crystal, symmetry, case, method, remark, result
LuOsB2, Pnma, "r2SCAN structure, axes b < a < c", r²SCAN, -, ballistic conductance per area (across the (111) plane) 0.239 ×10¹⁵ S/m²
La3MgBi5, P63/mcm, r2SCAN structure, GGA-PBEsol, "without dispersion, so weakly bound layers or chains may lie too far apart", ballistic conductance per area (across the (0001) plane) 0.276 ×10¹⁵ S/m²; ballistic conductance per area (across the (10-10) plane) 0.200 ×10¹⁵ S/m²; ballistic conductance per area (across the (11-20) plane) 0.202 ×10¹⁵ S/m²; ballistic conductance per area (across the (10-11) plane) 0.267 ×10¹⁵ S/m²
D022 Al3Nb, I4/mmm, D022 structure, RPBE, not checked against measurements, ballistic conductance per area (across the (001) plane) 0.109 ×10¹⁵ S/m²; ballistic conductance per area (across the (100) plane) 0.0918 ×10¹⁵ S/m²; ballistic conductance per area (across the (110) plane) 0.0899 ×10¹⁵ S/m²; ballistic conductance per area (across the (101) plane) 0.101 ×10¹⁵ S/m²; ballistic conductance per area (across the (111) plane) 0.0960 ×10¹⁵ S/m²; ballistic conductance per area (mean over all planes) 0.103 ×10¹⁵ S/m²
Ru5Si3, "Pbam, orthorhombic", "r2SCAN structure, axes c < a < b", r²SCAN, -, ballistic conductance per area (across the (001) plane) 0.617 ×10¹⁵ S/m²; ballistic conductance per area (across the (100) plane) 0.408 ×10¹⁵ S/m²; ballistic conductance per area (across the (010) plane) 0.375 ×10¹⁵ S/m²; ballistic conductance per area (across the (110) plane) 0.397 ×10¹⁵ S/m²; ballistic conductance per area (across the (101) plane) 0.570 ×10¹⁵ S/m²; ballistic conductance per area (across the (011) plane) 0.594 ×10¹⁵ S/m²
YCo2B2, I4/mmm, -, r2SCAN + SOC, not checked against measurements, ballistic conductance per area (across the (001) plane) 0.664 ×10¹⁵ S/m²; ballistic conductance per area (across the (100) plane) 0.427 ×10¹⁵ S/m²; ballistic conductance per area (across the (110) plane) 0.475 ×10¹⁵ S/m²; ballistic conductance per area (across the (101) plane) 0.477 ×10¹⁵ S/m²; ballistic conductance per area (across the (111) plane) 0.483 ×10¹⁵ S/m²; ballistic conductance per area (mean over all planes) 0.521 ×10¹⁵ S/m²
YNiGa, "Pnma, orthorhombic", "r2SCAN structure, axes b < a < c", LAK, -, ballistic conductance per area (across the (111) plane) 0.505 ×10¹⁵ S/m²
YPdGa, "Pnma, orthorhombic", "r2SCAN structure, axes b < a < c", r²SCAN, -, ballistic conductance per area (across the (111) plane) 0.499 ×10¹⁵ S/m²
YNb6Sn6, "P6/mmm, hexagonal", r2SCAN structure, HSE, -, ballistic conductance per area (across the (0001) plane) 0.137 ×10¹⁵ S/m²; ballistic conductance per area (across the (10-10) plane) 0.157 ×10¹⁵ S/m²; ballistic conductance per area (across the (11-20) plane) 0.160 ×10¹⁵ S/m²; ballistic conductance per area (across the (10-11) plane) 0.155 ×10¹⁵ S/m²
SrIn3, P63/mmc, r2SCAN structure, GGA-PBEsol, -, ballistic conductance per area (across the (0001) plane) 0.632 ×10¹⁵ S/m²; ballistic conductance per area (across the (10-10) plane) 0.440 ×10¹⁵ S/m²; ballistic conductance per area (across the (11-20) plane) 0.457 ×10¹⁵ S/m²; ballistic conductance per area (across the (10-11) plane) 0.599 ×10¹⁵ S/m²
alpha-BaAl2Ge2, -, "r2SCAN structure, axes b < a < c", r2SCAN + SOC, "its Fermi surface is small, so slight doping could change this greatly", ballistic conductance per area (across the (111) plane) 0.0326 ×10¹⁵ S/m²
LaIrIn2, "Cmcm, orthorhombic", "r2SCAN structure, axes a < c < b", r2SCAN + SOC, -, ballistic conductance per area (across the (111) plane) 0.373 ×10¹⁵ S/m²
Mg3Ni2Ga, "Fd-3m, cubic", r2SCAN structure, LAK, -, ballistic conductance per area (across the (001) plane) 0.492 ×10¹⁵ S/m²; ballistic conductance per area (across the (110) plane) 0.515 ×10¹⁵ S/m²; ballistic conductance per area (across the (111) plane) 0.491 ×10¹⁵ S/m²